{"compound": "tetragonal ordered Hf₀.₇₅Zr₀.₂₅GeSb", "space_group": "I4mm", "system": "at 2 GPa", "method": "HISS", "calculated energy band gap [eV]": 0.00}
{"compound": "trigonal ordered HgS₀.₁₂₅Se₀.₈₇₅", "space_group": "P3m1", "method": "CAM-B3LYP", "calculated energy band gap [eV]": 2.05}
{"compound": "LaMn2O6", "space_group": "P-31m", "method": "PBEsol", "calculated energy band gap [eV]": 0.00}
{"compound": "trigonal TiSnO", "space_group": "P3m1", "method": "rVV10", "calculated energy band gap [eV]": 0.00}
{"compound": "orthorhombic GaAl₅As₆", "space_group": "C222", "system": "lattice parameters set to GaAl₅P₆ values", "method": "LAK", "calculated energy band gap [eV]": 1.98}
{"compound": "Sn6STe5", "space_group": "P-3m1", "system": "-4.5% biaxial strain in the (10-10) plane", "method": "HSE06", "calculated energy band gap [eV]": 0.00}
{"compound": "In3AsSb2", "space_group": "P-4m2", "method": "r2SCANh", "remark": "doubtful: the k-mesh, or the interpolation on it, may be too coarse", "calculated energy band gap [eV]": 0.29}
{"compound": "tetragonal LiZrIn₆", "space_group": "P4/mmm", "method": "HSE06", "calculated energy band gap [eV]": 0.00}
{"compound": "orthorhombic ordered In₀.₇₅Al₀.₂₅Sb₀.₂₅As₀.₇₅", "space_group": "Amm2", "method": "optPBE-vdW", "calculated energy band gap [eV]": 0.00}
{"compound": "orthorhombic Al₆CuNi₅", "space_group": "Immm", "method": "PBEsol", "calculated energy band gap [eV]": 0.00}
{"compound": "L12 PtPd₃", "space_group": "Pm3̄m", "system": "-3% equibiaxial strain in (001), other strain components zero", "method": "MS-B86bl", "calculated energy band gap [eV]": 0.00}
{"compound": "tetragonal RbNa₂SbO₄", "space_group": "I4̄2m", "system": "+3% equibiaxial strain in (001), other strain components zero", "method": "LDA", "calculated energy band gap [eV]": 2.49}